First-principles data

tetragonal SrPbBaBN3 (I4/mmm)
functional: WC
remark: doubtful: the cell and its end members may not have kept one structure
mixing energy relative to Sr2BaBN3 and Pb2BaBN3 in the P4/mmm structure: -31.97 meV atom⁻¹

tetragonal Sr3PbBa2B2N6 (I4mm)
functional: vdW-DF3-opt1
mixing energy relative to Sr2BaBN3 and Pb2BaBN3 in the P4/mmm structure: -34.38 meV atom⁻¹